Simulation summary

[r2SCAN+rVV10] RbGd2AgS4 (space group Cmcm, orthorhombic), (131) slab: surface energy per unit area = 0.69 J m-2